{"compound": "CuZn2AlO4", "space_group": "I-42m, no. 121", "method": "DFT (r2SCAN)", "mass per unit volume [g/cm3]": 5.23, "energy above the convex hull of competing phases [meV/atom]": 126, "cohesion energy [eV per atom]": 4.58}
{"compound": "La5GaSn2", "space_group": "I4/mcm, no. 140", "system": "(101) surface plane", "method": "DFT (r2SCAN)", "remark": "perhaps lowered by a distortion", "γ_surf [J m-2]": 0.77}
{"compound": "AgIn3As2Te2", "space_group": "P-4m2, no. 115", "method": "HSE06 with spin-orbit coupling", "computed E_gap [eV]": 0.25}
{"compound": "TaN", "space_group": "P63/mmc", "system": "(10-12) surface", "method": "DFT (r2SCAN)", "E_vac − E_F [eV]": 3.96, "lab value": "TaN (phase not stated): work function = 4.3 eV (film, approximate, gate metal)"}
{"compound": "MoCrAl2B2", "space_group": "Amm2", "method": "DFT (r2SCAN)", "mass per unit volume [g/cm3]": 5.68, "energy above the convex hull of competing phases [meV/atom]": 31, "cohesion energy [eV per atom]": 5.16, "electronic DOS g(E_F) [per eV per atom]": 0.24}
{"compound": "Zr2TcSi2", "space_group": "P4/mbm, no. 127", "system": "(201) surface plane", "method": "DFT (r2SCAN)", "γ_surf [J m-2]": 2.00}
{"compound": "ZnHfN2", "space_group": "P3m1", "method": "a search for surface states (r2SCAN)", "computed extension of empty surface states into the gap from the conduction band edge [eV]": 0.24, "computed energy by which filled surface states extend into the bandgap [eV]": 0.00, "computed combined extension of occupied and unoccupied surface states into the gap [eV]": 0.24}
{"compound": "Zr4AlN2", "space_group": "Cmcm", "system": "(023) surface", "method": "DFT-PBEsol", "E_vac − E_F [eV]": 3.45}
{"compound": "Ca(SH)I", "space_group": "P63mc", "method": "r2SCAN+rVV10", "formation energy from the elements [eV per atom]": -1.37}
{"compound": "fluorite-type cobalt disilicide", "method": "DFT (r2SCAN)", "square root of the Fermi-surface average of v_F² [10⁵ m/s]": 7.98, "intraband plasma frequency for a-axis polarisation [eV]": 6.54, "b-axis plasma frequency [eV]": 6.54, "plasma frequency for light polarized along c [eV]": 6.54}
{"compound": "YZr5N6", "space_group": "C2/m, no. 12", "method": "DFT (r2SCAN)", "formation energy from the elements [eV per atom]": -1.94}
{"compound": "Na2W2O7 (sodium ditungstate)", "space_group": "Cmc21, no. 36", "method": "G0W0 with spin-orbit coupling", "computed E_gap [eV]": 3.92}
{"compound": "FeZrCl6", "space_group": "P-31c", "method": "r2SCAN+rVV10", "interlayer sliding barrier [meV/Å^2]": 1.09, "energy barrier for interlayer sliding at the more resistant gap if two exist [meV/Å^2]": 1.12}
{"compound": "hexagonal Cs2NaGaF6", "system": "(01-12) surface plane", "method": "band alignment in G0W0 (on r2SCAN's bands)", "G₀W₀ ionization energy (IE) of the lowest-energy facet [eV]": 9.79, "one-shot GW electron affinity at the most stable facet [eV]": -1.31}
{"compound": "Ba2ZnWO6 (barium zinc tungstate)", "space_group": "Fm-3m, no. 225", "method": "DFT (r2SCAN)", "shear modulus G [GPa]": 62, "elastic modulus [GPa]": 163}
{"compound": "Hf2TiO6", "space_group": "P21/c", "system": "(11-1) surface", "method": "r2SCAN+rVV10", "γ_surf [J m-2]": 1.65}
{"compound": "Pb5Hf5O14", "space_group": "P1, no. 1", "system": "(1-11) surface plane", "method": "r2SCAN+U+rVV10", "γ_surf [J m-2]": 1.05}
{"compound": "ZrNi2Si2", "space_group": "I4/mmm, no. 139", "system": "interstitial iron atom (Fe_i)", "method": "DFT-PBEsol", "binding energy (BE) of one additional Fe atom [eV]": -2.35, "excess volume of the cell with one added Fe atom over the pristine cell [Å³]": 14.5, "net spin moment change of the simulation cell after inserting one iron atom [Bohr magnetons]": 0.00}
{"compound": "K4ZrO4", "space_group": "P-1, no. 2", "method": "r2SCAN+rVV10", "average volume per atom [Å³ per atom]": 20.0}
{"compound": "CdZn2Se3", "space_group": "Cc, no. 9", "method": "r2SCAN+rVV10", "mass per unit volume [g/cm3]": 5.48, "energy above the convex hull of competing phases [meV/atom]": 7, "cohesion energy [eV per atom]": 2.92}
{"compound": "SrPdTl2", "space_group": "Cmcm, no. 63", "method": "DFT (r2SCAN)", "net magnetization [μB per atom]": 0.00}
{"compound": "Ga4V2O9", "space_group": "P-3c1, no. 165", "method": "hybrid DFT (HSE06)", "net magnetization [μB per atom]": 0.00}
{"compound": "UCo2Ge2", "space_group": "I4/mmm, no. 139", "method": "DFT (r2SCAN)", "compression modulus [GPa]": 134}
{"compound": "MnPtAl", "space_group": "P63/mmc, no. 194", "method": "DFT (r2SCAN)", "compression modulus [GPa]": 154}
{"compound": "Pb2Lu2O7", "space_group": "Fd-3m, no. 227", "method": "hybrid DFT (HSE06)", "computed E_gap [eV]": 2.30}
{"compound": "Ag2HgSiTe2Se2", "space_group": "C2, no. 5", "system": "(100) surface plane", "method": "r2SCAN+rVV10", "EA (semi-local DFT) [eV]": 4.30, "semilocal ionization energy [eV]": 4.90}
{"compound": "Ni2PtSi4", "space_group": "R-3m, no. 166", "system": "(10-11) surface plane", "method": "the study of adsorption in HSE06+D4 (starting from r2SCAN's structures)", "adsorption energy of hydrogen from HSE06 with the D4 dispersion correction [eV]": -0.72, "CH3 adsorption energy (HSE06+D4) [eV]": -0.59, "HSE06+D4 adsorption energy difference ΔE_H* − ΔE_CH3* [eV]": -0.13}
{"compound": "Cs4Ga2Se5", "space_group": "P-1, no. 2", "method": "r2SCAN+rVV10", "shear modulus G [GPa]": 7, "elastic modulus [GPa]": 18}
{"compound": "Sr2Cu2ZrSe5", "space_group": "C2/m", "method": "r2SCAN+rVV10", "computed E_gap [eV]": 0.10}
{"compound": "zinc-blende beryllium sulphide", "system": "substitutional indium impurity at the beryllium site (InBe)", "method": "r2SCAN, against HSE06's band edges", "donor ionization energy ΔE_D from the conduction band edge [eV]": 0.58, "depth of the deepest CTL from the closest band edge [eV]": 0.58}
{"compound": "Ag2Zn7", "space_group": "Cmcm, no. 63", "system": "neutral vacant zinc site (VZn), in the zinc-rich limit", "method": "DFT (r2SCAN)", "energy of formation [eV]": 0.50}
{"compound": "Ga2SbSe", "space_group": "I41/amd", "method": "r2SCAN+rVV10", "average volume per atom [Å³ per atom]": 21.7}